HISS run on S₁₀Sn₄Zr (space group C2/m, no. 12), ultrathin sheet, 2-layer slab finished: computed lowest direct band-gap energy E_dir = 2.550 eV, hole conductivity effective mass (directional harmonic mean) = 0.427 m_e
DFT-HSE06 run on AuBiCu₅Sn₅ (space group P1, no. 1), neutral native gold interstitial (Auᵢ), 24-atom supercell, elemental reference states (remark: doubtful: it includes the strain energy of another functional's geometry) finished: defect formation energy = 0.41 eV